Computed values

hydroxylated anatase TiO2 (001) facet with 4.7 singly coordinated OH groups per nm², surface Ti atom (bonded to 5 O, and to F of the adsorbate; 1.6 Å below the adsorbate-free surface's top heavy atom; one of 2 alike) beside intact adsorbed ClF3, adsorption density 0.78 nm⁻² | r²SCAN ΔSCF on r²SCAN+rVV10 geometries (remark: its lab check passed, but had no case like this; the real surface's full reconstruction is left out; partly dissociated, with a bond stretched by over 18%; its calibration, in a metal, may not carry over; less sure for a transition metal in a compound) | core-level Ti 2p3/2 binding energy (from the vacuum level of the adsorbate-free surface, calibrated to one measured line) 463.62 eV
hydroxylated (0001) face of hexagonal-phase La2O3 in a rearranged configuration with OH, after exchanging 10.0 OH per square nanometer for bromine, surface area of 1.20 nm² per cell | HSE06//r²SCAN+rVV10 (remark: a rebuilt layer, which a real surface needn't reach) | shift of the vacuum level from the unmodified surface (against the potential deep in the slab) 2.72 eV
ZnO (P63mc) at a doping level of 2.6×10²¹ cm⁻³ (6.25% substitution of Zn by P), periodic neutral dopants, r2SCAN lattice of the undoped material, dopant site symmetry m, SOC not included | r2SCAN (remark: not checked against measurements; one dopant per cell can't show mixed charge states) | number of free electrons per dopant 1
reaction H2* + Cl* → HCl* + H* on Si-terminated NiSi2(111) precovered with 9.5 Cl per nm², in-plane cell area 1.15 nm² | harmonic transition-state theory on RPBE//rev-vdW-DF2 (remark: the surface itself rearranges; the barrier may be too high, as the path starts above the reactants' lowest state; the layer rearranges into a higher form than its reference, and a lower one may exist; DFT didn't follow the whole path) | log10 of the forward rate constant in s⁻¹ (200 °C, per site at unit coverages) -12.4 | log10 of the forward rate constant in s⁻¹ (300 °C, per site at unit coverages) -8.5 | log10 of the forward rate constant in s⁻¹ (400 °C, per site at unit coverages) -5.8 | log10 of the backward rate constant in s⁻¹ (300 °C, per site at unit coverages) -11.9
IrSi (Pnma), interstitial I, I takes a site of Si and pushes that atom out, under 1 bar each of HI and H2, if no compound forms | RPBE on rescaled r²SCAN geometries (remark: not checked against measurements; the lowest interstitial has a host atom off its site, which may take a high barrier to reach; the small cell strains the interstitial, raising its energy) | log10 of the solubility in I atoms per host atom (100 °C) -86.2 | log10 of the solubility in I atoms per host atom (400 °C) -50.1 | log10 of the solubility in I atoms per host atom (800 °C) -33.2
o-Hf0.5Zr0.5O2(100) on a-SiO2, Zr atom (bonded to 2 F at 2.04 to 2.15 Å and 5 O at 2.04 to 2.16 Å; bonded to the added F; 1.6 Å into the orthorhombic Hf0.5Zr0.5O2 from the interface) at an O vacancy with added 2 F (charge 0; 0.7 Å into the orthorhombic Hf0.5Zr0.5O2 from the interface) in a stack | PBEsol ΔSCF on HSE06 geometries (remark: atoms' shifts narrowly missed their lab check; one small model of the interface; the alloy is an ordered stand-in) | core-level Zr 3d binding-energy shift (relative to the mean line inside the orthorhombic Hf0.5Zr0.5O2 without the defect) 0.22 eV | initial-state part of the Zr 3d shift (relative to the mean line inside the orthorhombic Hf0.5Zr0.5O2 without the defect) 0.02 eV | final-state (screening) part of the Zr 3d shift (relative to the mean line inside the orthorhombic Hf0.5Zr0.5O2 without the defect) 0.20 eV
α-cristobalite SiO2(101) with 4.9 Q³ silanols/nm², surface O atom (bonded to Si, and to V of the adsorbate; 0.3 Å below the adsorbate-free surface's top heavy atom) beside the adsorbed product of the step O-V(NMe2)3* + H2O → O-V(NMe2)2(OH)* + HNMe2 (earlier: V(NMe2)4 binds at O-H and loses NMe2 as HNMe2), adsorption density 0.61 nm⁻² | PBEsol ΔSCF on r²SCAN+rVV10 geometries (remark: its lab check passed, but had no case like this; the product may have lower forms) | core-level O 1s binding energy (from the vacuum level of the adsorbate-free surface, calibrated to one measured line) 536.71 eV | core-level O 1s binding-energy shift (relative to the substrate's own line) -1.23 eV
added Ta atom in a-SiO2, charge state +1, EF at midgap, averaged over the lowest-energy site of each cell | r²SCAN+rVV10 on r²SCAN geometries (remark: not checked against measurements; a learned potential made the glass) | solution energy (against bulk Ta) 3.35 eV | solution energy (against a free Ta atom) -4.96 eV